Ga<sub>2</sub>Al<sub>2</sub>PSbAs<sub>2</sub> (space group No. 42) was studied in MS2, where its alloy formation enthalpy from the Fmm2 parent compounds Ga<sub>2</sub>Al<sub>2</sub>PAs<sub>3</sub> and Ga<sub>2</sub>Al<sub>2</sub>PSb<sub>3</sub> equals 9.612 meV/atom.